Calculated properties

[PBEsol ΔSCF on r2SCAN+rVV10 geometries] clean wurtzite ZnO(10-10), surface Zn atom (bonded to 3 O, and to Cl of the adsorbate; 0.1 Å below the adsorbate-free surface's top heavy atom) beside the adsorbed product of the step Si2Cl6 → SiCl3* + SiCl3* (SiCl3 = trichlorosilyl), adsorbed at an areal density of 0.75/nm² (remark: its lab check passed, but had no case like this; its calibration, in a metal, may not carry over; the product may have lower forms): Zn 2p3/2 core ionization energy (relative to the vacuum level of the surface with no adsorbate, calibrated using one experimental peak) = 1026.31 eV